First-principles data

formula	space group	system	method	remark	result
low quartz (SiO₂)	-	pair made of a substitutional fluorine impurity at the oxygen site and a substitutional fluorine impurity at the oxygen site, charge -1, spin 1/2, about C1 symmetry, nucleus: O with 2 Si at 1.58 to 1.70 Å, 1.7 Å from the atom with the most spin	DD-PBE0 on HSE06 geometries	this charge is never the stable one	isotropic ¹⁷O hyperfine constant A_iso -97.3 MHz; axial component of the ¹⁷O hyperfine tensor, (A∥ − A_iso)/2 -6.92 MHz; eQV_zz/h at the ¹⁷O nucleus -5.44 MHz; Voronoi atomic spin population ρ 0.059 electrons
monoclinic HfO2	P21/c	Ru on Hf's site, charge -1, spin 1/2, about C1 symmetry, nucleus: O with 3 Hf at 2.08 to 2.13 Å, 2.66 Å from the atom with the most spin	hybrid DFT (HSE06)	-	isotropic ¹⁷O hyperfine constant A_iso -25.5 MHz; axial component of the ¹⁷O hyperfine tensor, (A∥ − A_iso)/2 -6.75 MHz; eQV_zz/h at the ¹⁷O nucleus 1.49 MHz; EFG asymmetry parameter η 0.47; Voronoi atomic spin population ρ 0.044 electrons; integrated s spin density inside the atomic PAW sphere 0.003 electrons
corundum (Al₂O₃)	-	substitutional indium impurity at the aluminum site, charge -1, spin 1/2, about C3 symmetry, nucleus: O with 3 Al at 1.80 to 1.90 Å and 1 In at 2.10 Å, 2.1 Å from the atom with the most spin, mean of 3 alike	r2SCAN on HSE06 geometries	this charge is never the stable one; in a test radical the isotropic part was over 25% off the all-electron value	isotropic ¹⁷O hyperfine constant A_iso -147 MHz; axial component of the ¹⁷O hyperfine tensor, (A∥ − A_iso)/2 -15.8 MHz